First-principles data

Q: What does DFT-PBE give for SrCaPt3O8 in R3m (-0.8% [11-20] uniaxial strain)?
A: The lattice parameter along the a axis is 6.351 angstrom, the c lattice constant is 15.83 angstrom, the crystallographic density Dx is 7.618 g/cm3, the ⟨dNN⟩ is 2.093 angstrom, the shortest bond length from Sr to its first coordination sphere is 2.390 angstrom and the largest Sr–ligand distance in the first coordination shell is 2.543 angstrom.

Q: What does DFT-r2SCAN give for ordered Zr0.25Ti0.75O2 in P-4m2?
A: The lattice parameter along the a axis is 3.843 angstrom, the c lattice constant is 9.893 angstrom, the crystallographic density Dx is 4.124 g/cm3, the ⟨dNN⟩ is 1.970 angstrom, the shortest bond length from Ti to its first coordination sphere is 1.956 angstrom and the largest Ti–ligand distance in the first coordination shell is 1.995 angstrom.

Task: estimate the DFT-PBEsol result for SnSiO4 in P21.
Answer: lattice parameter along the a axis 5.255 angstrom, cell length b 8.854 angstrom, c lattice constant 5.291 angstrom, crystallographic density Dx 3.246 g/cm3, ⟨dNN⟩ 1.677 angstrom and angle between the a and c axes of the conventional cell 118.9 degrees

Task: estimate the r2SCAN+D3(BJ) result for nevskite (BiSe) (-0.5% biaxial strain parallel to (0001)).
Answer: lattice parameter along the a axis 4.193 angstrom, c lattice constant 23.53 angstrom, crystallographic density Dx 8.007 g/cm3, ⟨dNN⟩ 2.919 angstrom, shortest bond length from Se to its first coordination sphere 2.855 angstrom and largest Se–ligand distance in the first coordination shell 3.091 angstrom
As measured, unstrained BiSe (P-3m1) has a = 5.99 Å (298 K). As measured, unstrained BiSe (nevskite, P-3m1) has a density of 8.31 g/cm³ (from X-ray cell).

Task: estimate the DFT-PBEsol result for Gd3YNi4Sb4 in P-43m (at p = 12 GPa).
Answer: lattice parameter along the a axis 6.098 angstrom, crystallographic density Dx 9.390 g/cm3, ⟨dNN⟩ 2.641 angstrom and Gd-site bond length averaged over the 4 nearest neighbours 2.641 angstrom

Q: What does DFT-r2SCAN give for TaNbO5 in Cmmm?
A: The lattice parameter along the a axis is 7.414 angstrom, the cell length b is 9.581 angstrom, the c lattice constant is 7.415 angstrom, the crystallographic density Dx is 4.462 g/cm3 and the ⟨dNN⟩ is 1.907 angstrom.

Task: estimate the DFT-PBEsol result for CrMnO4 in Cmmm (-1.5% uniaxial strain along [100]).
Answer: lattice parameter along the a axis 6.114 angstrom, cell length b 6.209 angstrom, c lattice constant 2.869 angstrom, crystallographic density Dx 5.212 g/cm3, ⟨dNN⟩ 1.867 angstrom and shortest bond length from O to its first coordination sphere 1.859 angstrom

Task: estimate the r2SCAN+D3(BJ) result for AlB7N8 in P-6m2.
Answer: lattice parameter along the a axis 2.602 angstrom, c lattice constant 26.82 angstrom, crystallographic density Dx 2.267 g/cm3 and ⟨dNN⟩ 1.502 angstrom